| crystal | space group | case | method | remark | average electron effective mass [m_0] | experiment |
|---|---|---|---|---|---|---|
| O3-type NaCoO2 | - | under 5 GPa | SCAN | - | 1.21 | - |
| rhombohedral InAl4P2As3 | R3m | +2% [0001] uniaxial strain | PBE+D3(BJ) | - | 0.36 | - |
| TaNb2BiO10 | Amm2 | on the lattice of TaNb2VO10 | r2SCAN | - | 1.04 | - |
| trigonal Li2CuClBr2 | P3m1 | - | PBE+D3(BJ) | - | 0.36 | - |
| monoclinic BaSrTi2O6 | Cm | +1.5% shear, axes [100] and [010] | PBEsol | - | 0.65 | - |
| monoclinic ordered Ta0.75Nb0.25N | C2 | +1.12% shear, axes [010] and [100] | PBEsol | doubtful | 0.49 | - |
| YInF6 | P4/mmm | +1.5% biaxial strain in the (110) plane | LDA | - | 0.56 | - |
| rhombohedral Li2TaSbO6 | R3 | - | PW91 | - | 0.69 | - |
| trigonal InGa7Se7S | P3m1 | +1.5% shear, axes [1-100] and [0001] | PBE+D3(BJ) | - | 0.12 | - |
| trigonal Pb6S5Se | P-3m1 | - | LDA | doubtful | 0.13 | - |
| monoclinic Sn2GeSiO8 | Pm | biaxially strained by +1.5% in the (001) plane | PBE | - | 0.20 | - |
| monoclinic LuYTa2O8 | P2 | - | PBE | - | 2.35 | - |
| rhombohedral TiSi4C5 | R3m | - | GFN1-xTB (tight binding) | - | 1.73 | - |
| orthorhombic Cd2ZnSeTe2 | Imm2 | biaxially strained by +3% in the (100) plane | GLLB-SC | - | 0.07 | - |
| tetragonal PbGeO2 | P4/nmm | - | LDA | - | 0.34 | - |
| Mg5ZnO6 | C2/m | +2% biaxial strain in the (001) plane, other dimensions held | AM05 | - | 0.30 | - |
| galena (PbS) | Fm-3m | +2.4% uniaxial strain along [001], other dimensions held | GLLB-SC | - | 0.20 | PbS (Fm-3m): electron mass 0.16 m_e (300 K, n-type, 1-17e17 cm-3, apparent Faraday mass assuming spherical energy surfaces, Faraday rotation) |
| monoclinic PbGeSSe | Pm | - | LAK | - | 0.45 | - |
| YInO3 | R3c | - | PBEsol | - | 0.38 | - |
| monoclinic ordered Si0.5Ge2.5N4 | Pm | +0.75% shear, axes [010] and [001] | vdW-DF-cx | - | 0.31 | - |
| rhombohedral CdZn2In2O6 | R3m | biaxially strained by +1.6% in the (11-20) plane | PBE | - | 0.11 | - |
| trigonal ZrGeSi2O8 | P3m1 | at the lattice parameters of TiGeSi2O8 | r2SCAN | - | 0.69 | - |
| Sn3S2Se4 | - | sheet, +0.8% biaxial strain in its plane | optB88-vdW | doubtful | 0.35 | - |
| tetragonal Sr2HfSnO6 | P4/mmm | under 5 GPa | PBEsol | - | 0.33 | - |